crystal & symmetry & case & functional & result \\
\hline
Hg$_{2}$GaCl$_{5}$(010) & P2/c, monoclinic & - & r2SCAN+rVV10 & surface energy 0.2 J/m2 \\
CdSbP & P4$_{1}$2$_{1}$2, tetragonal & temperature: 300 & r²SCAN & lattice thermal conductivity in its best direction at 300 K by the Boltzmann equation in r2SCAN 3.85 W/(m K); mean lattice thermal conductivity with one isotope of each element at 300 K by the Boltzmann equation in r2SCAN 3.85 W/(m K); share of the heat-carrying phonons' scattering that is by four-phonon collisions at 300 K by the Boltzmann equation in r2SCAN 8.5 %; free path beyond which half of the heat is carried at 300 K by the Boltzmann equation in r2SCAN 228.3 nm; lattice thermal conductivity along a at 300 K by the Boltzmann equation in r2SCAN 3.85 W/(m K); lattice thermal conductivity along b at 300 K by the Boltzmann equation in r2SCAN 3.85 W/(m K) \\
Be$_{2}$BPN$_{4}$ & Pmn2$_{1}$, orthorhombic & - & HSE06 & net magnetic moment 0.0 μB/atom \\
Ba$_{7}$Bi$_{6}$InO$_{21}$ & R$\bar{3}$, rhombohedral & - & r²SCAN & volume 16 Å³/atom \\